Crystal	Space group	Theory	Heat of formation [eV per atom]
Si2BAs	C222	r²SCAN	-0.08
NbSnBaN3	P2_1/c	r²SCAN	-0.87